Calculated properties

CoZnBaF6 (space group C2/c, No. 15)
functional: r²SCAN+U
formation enthalpy: -3.05 eV/atom